DFT results

Calculations on PbSn2Te3 [Immm] with GGA-PBEsol (remark: doubtful: it relaxed to a cell whose proportions differ from the given one's by over 8%) yield a volume per atom of 31.9 Å3/atom.
Calculations on the Sr-La-Ag-Pb compound SrLaAg2Pb2 [P-3m1, no. 164] with PET-MAD-S 1.6 (machine-learned potential) yield a softest optical mode frequency at q = 0 (negative if unstable) of -37.52 cm-1.
With HSE06, we obtain for Li2In2S3Se [C2, no. 5] a theoretical energy gap of 3.06 eV.
Calculations on Na3AuSe2 [R-3c] with MS-B86bl yield a ΔEf of -0.92 eV/atom.
Calculations on MoCuZn2 [P4/mmm] with GGA-PBEsol yield an elastic Debye temperature θD of 324.1 K.
With PET-OMat-S (machine-learned potential), we obtain for the cadmium gallium bismuth selenide CdGaBiSe [R3m, no. 160] a ΔEf of -0.28 eV/atom.
With r²SCAN, we obtain for GaAl4P2As3 [Imm2, no. 44] a ΔEf of -0.63 eV/atom.
Calculations on Au6Pd [P4/mmm] with LDA yield a volume per atom of 17.8 Å3/atom.
Calculations on the Ta-Mo compound TaMo2 [Cmme, no. 67] with r2SCAN+SOC yield a near-Fermi-level density of states (DOS, window half-width ≈ 0.2 eV) of 0.521 states/eV per atom.
With RS-DDH, we obtain for LuAlTa2O8 [P2/m] a theoretical energy gap of 4.44 eV.
Calculations on the Cu-Zn-Bi compound CuZnBi [F-43m, no. 216] with PET-OMat-S (machine-learned potential) yield a volume per atom of 20.9 Å3/atom.
Calculations on the lead cadmium tin antimonide PbCdSn2Sb4 [I-4, no. 82] ((001) biaxial strain, ε∥ = +1.6%, ε⊥ = 0) with GGA-PBEsol yield a softest optical mode frequency at q = 0 (negative if unstable) of 24.29 cm-1.
With SevenNet-l3i5+D3(BJ) (machine-learned potential), we obtain for NbOIBr2 [C2, no. 5] a bulk modulus of 17 GPa.
With HSE06, we obtain for Zr3B4 [Immm] (on the lattice of Nb3B4) a softest optical mode frequency at q = 0 (negative if unstable) of 218.0 cm-1.
With HSE06, we obtain for CoMnCr4Se8 [F-43m] (remark: not the ground state) a theoretical energy gap of 1.19 eV.
Calculations on the gallium arsenide GaAs (+1.2% axial strain in the [111] direction) with Tersoff (force field) yield a strain energy per atom of 1.009 meV/atom and a longitudinal stress in uniaxial tension (+) or compression (−) of 1.203 GPa.
Calculations on GaAl3BAs5 [R3m] with vdW-DF-cx yield a theoretical minimum direct band gap of 0.347 eV.
With CAM-B3LYP, we obtain for RbMgH2F [P4/mmm, no. 123] a volume per atom of 13.6 Å3/atom.
With PET-OMAD-S (machine-learned potential), we obtain for Ag2InGaSSe3 [P1, no. 1] a ΔEf of -0.41 eV/atom.
Calculations on the tantalum cobalt germanide TaCoGe [P4/nmm, no. 129] with HISS yield a theoretical energy gap of 0.00 eV.
Calculations on the Pt-Ag compound PtAg3 [Pm-3m, no. 221] with LDA (VWN) yield a near-Fermi-level density of states (DOS, window half-width ≈ 0.2 eV) of 0.343 states/eV per atom and an avg. Fermi velocity vF of 8.424 10⁵ m/s.
Calculations on Ga2SSe2 [I41md, no. 109] with r²SCAN yield a ΔEf of -0.71 eV/atom.
With HSE12s, we obtain for NiZnGaAl [F-43m] a near-Fermi-level density of states (DOS, window half-width ≈ 0.2 eV) of 0.376 states/eV per atom and an avg. Fermi velocity vF of 8.139 10⁵ m/s.
With PET-MAD-S 1.6 (machine-learned potential), we obtain for the tantalum zirconium tungsten silicide TaZrWSi6 [Fmm2, no. 42] a ΔEf of -0.31 eV/atom.